DFT-PBEsol gives a (001) film of ScZr2Fe (about 8 Å thick (on the ordered crystal's own axes), with Co for the outermost Fe) a magnetization M of 0.1 μ_B/atom. DFT (r2SCAN) gives hexagonal NiCo2Ru(11-20) [P-6m2, hexagonal] (5.1 Å thick layer) a magnetization M of 1.5 μ_B/atom. DFT (r2SCAN) gives orthorhombic AlCo3Mn2(100) [Cmmm, orthorhombic] (7.9 Å thick layer) a magnetization M of 1.7 μ_B/atom. hybrid DFT (HSE06) gives trigonal MnBa3Sb2O6(10-10) [P-3m1, trigonal] (15.0 Å thick layer) a magnetization M of 0.3 μ_B/atom. DFT (r2SCAN) predicts that monoclinic RuCo3Zr3Mg [Cm, monoclinic] has a magnetization M of 0.2 μ_B/atom. DFT (r2SCAN) gives rhombohedral NiGeO3(0001) [R-3, rhombohedral] (18.2 Å thick layer) a magnetization M of 0.4 μ_B/atom. rVV10 gives a two-dimensional (2D) nanosheet of monoclinic CrTa2S5Se [Cm, monoclinic] (2-layer) a magnetization M of 0.2 μ_B/atom. hybrid DFT (HSE06) gives tetragonal ZnCo3(110) [P4/mmm, tetragonal] (5.3 Å thick layer) (remark: doubtful: the cells may be in different spin or electronic states, so their differences needn't come from the stated change) a magnetization M of 1.3 μ_B/atom. hybrid DFT (HSE06) predicts that hexagonal AlNiGd [P-62m, hexagonal] has a magnetization M of 2.4 μ_B/atom. DFT-PBEsol predicts that orthorhombic NiSbO2(110) [C2221, orthorhombic] (8.8 Å thick layer) has a magnetization M of 0.3 μ_B/atom. hybrid DFT (HSE06) gives tetragonal Al3Co4Fe [P4/mmm, tetragonal] a magnetization M of 0.7 μ_B/atom. DFT-PBEsol gives orthorhombic CoWTi2 [Cmmm, orthorhombic] a magnetization M of 0.0 μ_B/atom. hybrid DFT (HSE06) predicts that rhombohedral RhZnF6 [R-3, rhombohedral] has a magnetization M of 0.1 μ_B/atom. hybrid DFT (HSE06) gives rhombohedral CoMgO3(0001) [R-3, rhombohedral] (18.0 Å thick layer) a magnetization M of 0.2 μ_B/atom. hybrid DFT (HSE06) predicts that monoclinic CoY2Si2 [C2/m, monoclinic] has a magnetization M of 0.3 μ_B/atom. DFT-PBEsol predicts that Ag2BaFeV2O8 [P-3m1] has a magnetization M of 0.3 μ_B/atom. HSEsol predicts that cubic TbBa2SbO6 [Fm-3m, cubic] has a magnetization M of 0.6 μ_B/atom. DFT-PBEsol predicts that hexagonal CoIr(11-20) [P-6m2, hexagonal] (4.0 Å thick layer) has a magnetization M of 1.0 μ_B/atom. PBEsol+U predicts that cubic MnCaF6(001) [Fm-3m, cubic] (8.1 Å thick layer) has a magnetization M of 0.4 μ_B/atom. DFT (r2SCAN) gives rhombohedral Ni3Co3W2(10-10) [R32, rhombohedral] (3.9 Å thick layer) a magnetization M of 0.5 μ_B/atom. DFT-PBEsol predicts that the (110) surface of FeCo2Pt5Ni2 [P4/mmm] (3.8 Å film) has a magnetization M of 1.1 μ_B/atom. DFT-PBEsol predicts that tetragonal PdTb2BaO5(101) [P4/mbm, tetragonal] (4.3 Å thick layer) has a magnetization M of 1.3 μ_B/atom. Experimentally, FeB (FeB type, Pnma) has a saturation moment per atom of 0.56 μB (bulk magnetic measurements). DFT (r2SCAN) predicts that tetragonal FeB [I41/amd, tetragonal] has a magnetization M of 1.1 μ_B/atom. r2SCAN+rVV10 gives the (110) surface of RhNiCuZn [F-43m] (4.1 Å film) a magnetization M of 0.3 μ_B/atom.